Simulation summary

## β-Si3N4 (space group P63/m), C on Si's site, net spin 0 μB at charge 0 and 1 μB at charge -1
r2SCAN results
remark: one charge is never the lowest (negative U); such energies were too low in their lab check
vertical photoionisation energy for electron release from charge state -1: 2.94 eV
vertical emission energy for radiative hole capture at charge state -1: 2.05 eV